Calculated properties

CoNbO4 in C2/m by r²SCAN -> net moment 0.00 μB/atom
AgCd3 in P-6m2 by r²SCAN -> net moment 0.00 μB/atom
Sm4O4Se3 in Amm2, orthorhombic by r²SCAN (remark: 4f moments left out) -> net moment 0.00 μB/atom
Pb5Zr2Ti3O15 in Pmm2, orthorhombic by GGA-PBEsol -> net moment 0.00 μB/atom